Computed values

| Compound | Space group | Method | Result | measured |
|---|---|---|---|---|
| La$_{2}$Ru$_{3}$Ir | No. 166 | DFT-r2SCAN | imaginary part of the interband dielectric function at 3 eV 17; imaginary part of the interband dielectric function at 5 eV 9.9 | - |
| allochalcoselite (PbCu$_{6}$O$_{2}$(SeO$_{3}$)$_{2}$Cl$_{5}$) | - | r2SCAN+rVV10 | energy above hull (E$_{hull}$) 16 meV/atom; atomization energy per atom 3.74 eV per atom; crystal density 4.71 g/cc; spin-orbit-corrected formation energy per atom -0.877 eV per atom | density 4.606 g/cm³ (allochalcoselite, monoclinic, calculated from X-ray cell) |
| Ga$_{3}$Al$_{5}$ | No. 69 | DFT-r2SCAN | bulk resistivity times mean free path along the axis where the product is largest 5.82 ×10⁻¹⁶ Ω m² | - |
| Hf$_{2}$ON$_{2}$ | No. 1 | DFT-r2SCAN | hole eff. mass (15° from [011]) 2.0 m_e; hole eff. mass (18° from [110]) 2.5 m_e; hole eff. mass (16° from [101]) 3.9 m_e | - |
| Ho$_{3}$(SeO$_{3}$)$_{4}$F | No. 186 | DFT-r2SCAN | volume 15.5 Å3/atom | - |
| NaCm(SeO$_{4}$)$_{2}$ | No. 2 | DFT-r2SCAN | abs(m$_{s}$) on Cm (SOC) 6.28 μ_B | - |
| ZrSnTe | No. 129 | DFT-HSE06 | calculated band-gap energy (incl. SOC) 0.00 eV | - |
| CrVMo2O6 | R3 | r2SCAN+U shifted to the HSE06 gap | calculated absorption edge offset above E$_{g}$ 0.01 eV; energy at which direct absorption first reaches 10 per micrometre 2.51 eV; direct absorption coefficient at 589 nm 3.0 per μm; photovoltaic efficiency limit of a 0.5 μm film from direct optical transitions 20.5 % | - |